hexagonal Pd₂Si in P6̄2m, No. 189, Ir dissolved, chemical potentials bounded by the elemental phases or spontaneous vacancy formation, competing compounds not considered | DFT (r2SCAN) (remark: this method missed its lab check) | activation energy for Pd-vacancy-mediated diffusion at equilibrium under Pd-rich conditions, referenced to the most stable site: 2.89 eV | activation energy for Pd-vacancy-mediated diffusion at equilibrium under Si-rich conditions, referenced to the most stable site: 1.85 eV